Ca2Cu4Ga3Si [P-4m2] by r2SCAN => volume 17.0 A^3/atom
Y2SiAs [Cmcm] by r2SCAN => reflectance at a wavelength of 450 nm 40 %, reflectance at a wavelength of 550 nm 38 %, reflectance at a wavelength of 633 nm 33 %, reflectance at a wavelength of 650 nm 35 %